TaTiSi4(010) surface (P21/m, #11), 7.2 Å film by GGA-PBE => electronic DOS in a window of about ±0.2 eV centered on the Fermi energy 0.421 states/eV per atom
TiHfN2 (P4/mmm, #123) by GGA-PBE => electronic DOS in a window of about ±0.2 eV centered on the Fermi energy 0.399 states/eV per atom, average vF 7.553 10⁵ m/s
orthorhombic PtGe(100) surface, 5.7 Å film by r²SCAN (remark: doubtful) => electronic DOS in a window of about ±0.2 eV centered on the Fermi energy 0.542 states/eV per atom
Ni3CoB2(110) surface (Fmm2, #42), 3.6 Å film by WC => electronic DOS in a window of about ±0.2 eV centered on the Fermi energy 0.908 states/eV per atom, spin polarisation in the vicinity of the Fermi level -46.49 %, max. atomic spin moment ms 1.173 Bohr magnetons